HSE06 on r²SCAN geometries gives an O atom (bonded to 3 In and 1 Zn at 2.06 to 2.30 Å) (the higher in coupling of 2 such) in melt-quenched amorphous InGaZnO$_4$ (quench rate 270 K/ps) (defect-free, quenched sample 4) (remark: such values missed their lab check; a learned potential made the glass) a C_Q (e²qQ/h) of ¹⁷O of 2.00 MHz. PBE0-D3(BJ)//ωB97X-D3(BJ) predicts that the gas-phase dissociative ionization e⁻ + SnHMe → SnH⁺ + CH3 + 2 e⁻ (remark: not checked against measurements) has a thermochemical threshold at 0 K of 9.61 eV. rev-vdW-DF2 + harmonic transition-state theory predicts that outward O diffusion at Pd(111) (1.7 O atoms/nm², from its most stable site up to 2.15 Å deep to that on the surface) has a log₁₀ rate constant (s⁻¹) at 200 °C of 10.1, a log₁₀ rate constant (s⁻¹) at 300 °C of 10.6 and a log₁₀ rate constant (s⁻¹) at 400 °C of 11.0. r²SCAN+rVV10//rev-vdW-DF2 predicts that the surface reaction Al(CH$_3$)$_2$F_ads → Al(CH$_3$)F_ads + CH$_3$_ads over W(110) (remark: the same calculation in rev-vdW-DF2 missed its lab check; a bond is so stretched that an adsorbate may be little more than its pieces; no saddle, as the path falls straight to the products; the top lies below the separated reactants or products) has a forward barrier on the proposed reaction coordinate, measured from the adsorbed reactant of -0.02 eV. binary-encounter-Bethe (BEB) theory on Hartree-Fock orbitals with an ωB97M-V threshold predicts that gaseous Si(NH2)(OMe)2 (name: amidodimethoxosilicon) (remark: not checked against measurements) has a total electron ionization cross section at 50 eV of 12.5 Å², a total electron ionization cross section at 70 eV of 13.6 Å², a total electron ionization cross section at 100 eV of 13.5 Å², a total electron ionization cross section at 200 eV of 11.0 Å², a total electron ionization cross section at 500 eV of 6.63 Å² and a total electron ionization cross section at 1000 eV of 4.05 Å². optB88-vdW//rev-vdW-DF2 predicts that decomposition of surface-bound SiCl$_4$ to SiCl$_3$* and Cl* on Ru/Si-terminated CsCl-type RuSi (110) (remark: not checked against measurements) has a reaction energy with each species adsorbed separately of -0.97 eV. LAK on r²SCAN geometries predicts that an In atom (neighbours O at 2.06, 2.10, 2.13 and 2.19 Å; nearest metal Ga at 2.78 Å; 1.98 Å from the defect) at an O vacancy (charge +1; the missing O was bonded to 1 In, 1 Ga and 2 Zn; nearest metals Ga at 1.8 Å, In at 2.0 Å, Zn at 2.6 Å, Zn at 2.8 Å and Zn at 2.9 Å) in non-crystalline In–Ga–Zn oxide with [In]:[Ga]:[Zn] = 3:1:2 (remark: not checked against measurements; a learned potential made the glass; the structure isn't a minimum in HSE06; the isotropic part lacks core polarization; this form is never the stable one in HSE06) has a ¹¹⁵In hyperfine tensor average (A$_{xx}$ + A$_{yy}$ + A$_{zz}$)/3 of 789 MHz, a ¹¹⁵In HFCC (smallest-magnitude principal component) of 719 MHz, a principal hyperfine parameter A$_{ii}$ of ¹¹⁵In (second largest in magnitude) of 732 MHz and a strongest principal hyperfine coupling to the indium-115 nucleus of 917 MHz. r²SCAN+rVV10 predicts that TaCl$_5$ adsorbate on a free graphene layer (coverage 0.77 per nm², intact) has a distortion energy of the surface on adsorption of 0.00 eV, a molecular deformation energy on adsorption of 0.10 eV, an interaction energy between the deformed adsorbate and the deformed surface of -0.58 eV, an E$_{ads}$,nl (nonlocal dispersion part of the adsorption energy) of -0.38 eV, an adsorption-induced change in zero-point energy of 0.01 eV and a harmonic wavenumber of the highest-frequency adsorbate mode of 427 cm-1. r²SCAN+rVV10 gives a tetragonal BaTiO$_3$(001) film (space group P4mm) between two short-circuited SrO-terminated SrRuO$_3$(001) electrodes (17 cation planes thick, ending in TiO2, cubic perovskite SrRuO3 strained to fit the film, abrupt single-domain model, with Al in place of all the outermost cations at its top interface, polarized toward the top interface, reached by spontaneous reversal from the opposite polarity) (remark: not checked against measurements; sensitive to spin) an electric flux density at the center of the film of 34.8 μC/cm2. r²SCAN+rVV10 gives wurtzite Al0.83Sc0.17N with Lu on 16.7% of the cation sites (stress-free, one quasi-random Al32Sc8Lu8N48 cell, single domain) (remark: not checked against measurements) a stress-form piezoelectric constant (e33) of 2.28 C/m2, a stress-form piezoelectric constant (e31) of -0.72 C/m2, a stress-form piezoelectric constant (e15) of -0.28 C/m2 and a piezoelectric stress constant e$_{31}$,f of a clamped thin film of -2.05 C/m2. PBEsol on rescaled r²SCAN geometries (VASP) gives aluminum on a scandium site at an antiphase domain boundary lying on (111) in cubic Al$_3$Sc (scandium trialuminide) [No. 221] (with a shift of 1/2[1-10]) (remark: not checked against measurements; the reference site may not be converged) a segregation energy at the site closest to the fault plane (negative = bound) of -0.735 eV. harmonic transition-state theory on rev-vdW-DF2 predicts that the elementary step WOCl$_4$(ads) + Si(ads) → WOCl$_3$(ads) + SiCl(ads) on tetragonal WSi$_2$(112) with Si termination (remark: this method missed its lab check on barriers; the surface itself rearranges; the saddle has no imaginary mode on a rigid slab; the barrier may be far too high, as the path may not begin at the reactant's lowest pose) has a log10 of the reverse rate constant in s⁻¹ at 300 °C, per site at unit coverages of 3.3. ωB97M-V//ωB97X-D3(BJ) gives the gas-phase dissociation GeH2(thf) → GeH(thf) + H (thf: tetrahydrofuran) (remark: not checked against measurements) an energy required to break the bond at T = 0 K of 3.01 eV. HSE06 on r²SCAN+rVV10 geometries gives polar orthorhombic (Pca2_1) Hf$_{0.5}$Zr$_{0.5}$O$_2$, W on 6.25% of cation sites, compensating cation vacancies on 3.12% of cation sites (stress-free, one quasi-random Zr15Hf14W2O64 cell, uniform polarization reversal with the polar and spacer layers swapping roles) (remark: not checked against measurements; may be too low, as this method's own top may lie elsewhere; another path to the same state is lower) an energy barrier to polarisation reversal, ΔE$_b$ of 41.5 meV per formula unit. r²SCAN+rVV10 gives Ta(110) with adsorbed BCl$_3$ and no other surface species or termination layer (coverage 0.81 per nm², intact) (remark: this method missed its lab check; at best metastable, as a reacted form is lower in r2SCAN+rVV10) an electronic adsorption energy ΔE$_{ads}$, exothermic negative of -2.56 eV. r2SCAN predicts that Co solute in trigonal W$_2$C (ditungsten carbide) [No. 162] (rich limits set by the pure elements or spontaneous vacancies, ignoring other compounds) (remark: not checked against measurements) has a W-rich equilibrium activation enthalpy of interstitial diffusion, with its most stable site as the zero of energy of 4.00 eV and a C-rich equilibrium activation enthalpy of interstitial diffusion, with its most stable site as the zero of energy of 4.04 eV. PBEsol on HSE06 geometries predicts that Sb$_{\mathrm{Si}}$–N$_{\mathrm{i}}$ in c-silicon (charge +1, spin 1/2, about Cs symmetry, nucleus: N with 3 Si at 1.73 to 1.77 Å, part of the defect, 1.73 Å from the atom with the most spin) (remark: sensitive to the k-mesh; rough, as it's sensitive to the k-mesh) has an isotropic ¹⁴N hfcc of 2.24 MHz and a ¹⁴N dipolar HFCC A$_{dip}$ (A∥ = A$_{iso}$ + 2A_dip) of 0.54 MHz. r²SCAN+rVV10 predicts that the reaction HF(g) → HF(surface, split or whole) on fluorinated w-ZnO(0001) slab (bridging F: 5.6 nm⁻²) with 5.5 HF nm⁻² adsorbed (1.08 nm² cell) (remark: not checked against measurements; a rebuilt layer, which a real surface needn't reach; the polar slab has an unscreened field) has an avg. reaction energy, zero to current coverage of -1.63 eV and a ΔE$_r$ averaged over the coverage interval starting at 3.7 nm⁻² and ending at this coverage of -1.74 eV. scalar-relativistic ωB97M-V predicts that an isolated Ni⁰–I⁰ atom pair (lowest electronic state found, head-on collision, by centre-of-mass energy) (remark: not checked against measurements) has a turning-point distance for a collision energy of 1000 eV of 0.629 Å and a turning-point distance for a collision energy of 3000 eV of 0.453 Å. scalar-relativistic r²SCAN gives an isolated Sc⁰–Pt⁰ atom pair (lowest electronic state found, head-on collision, by centre-of-mass energy) (remark: not checked against measurements) a turning-point distance for a collision energy of 300 eV of 0.852 Å, a turning-point distance for a collision energy of 1000 eV of 0.632 Å and a turning-point distance for a collision energy of 3000 eV of 0.4497 Å. transition-state theory on optB88-vdW//r²SCAN+rVV10 predicts that the reaction Ru(dmbd)(CO)3 → C9H9O3Ru* + H* (by C-H scission, on the surface's metal atoms; Ru(dmbd)(CO)3 = tricarbonyl(2,3-dimethylbutadiene)ruthenium) on Mo(110), with half a layer of O in threefold hollows (2×1) (1.12 nm² cell, gas at 10 Pa) (remark: r2SCAN+rVV10 missed its lab check on sticking probabilities; with estimated vibrations) has a base-10 logarithm of the reverse rate coefficient in s⁻¹ at 250 °C of 8.7 and a log10 of the reaction probability per impingement at T = 250 °C of -6.7. HSE06 gives a Ca$_{\mathrm{Si}}$ center in 4H-silicon carbide [No. 186] (on the quasi-cubic site of Si, net spin 1 μB at charge -1 and 0 μB at charge -2) a generalized coordinate change ΔQ, charge states -1/-2 of 1.15 amu^½ Å and a maximum displacement of any atom between the q = -1 and q = -2 geometries of 0.11 Å. transition-state theory on rev-vdW-DF2//r²SCAN+rVV10 gives tricarbonyl(trimethylenemethane)ruthenium adsorbed on a full inhibitor layer of pyrrole (bound by pyrrole → C4H4N* + ½ H2; 3.9 per nm²), less one molecule per cell, on bare TiN(100) (1.78 nm² cell) (remark: not checked against measurements; the inhibitors move aside, over an unknown barrier; with estimated vibrations) a molecular desorption activation energy from the local Arrhenius slope at 250 °C of 0.84 eV, a lg(k$_{des}$/s⁻¹), molecular desorption, T = 150 °C of 7.5, a lg(k$_{des}$/s⁻¹), molecular desorption, T = 250 °C of 9.4 and a lg(k$_{des}$/s⁻¹), molecular desorption, T = 350 °C of 10.7. RPBE ΔSCF on r²SCAN+rVV10 geometries predicts that an I atom (bonded to Al; one of 3 alike) of gaseous aluminium triiodide (AlI3) (isolated molecule) (remark: its lab check passed, but lacked some of these elements) has an I 3d5/2 CEBE (vs. vacuum, calibrated to one measured line) of 626.48 eV and an I 3d5/2 core-level shift (CLS) from the line of I bound to H in gas-phase HI of -1.08 eV.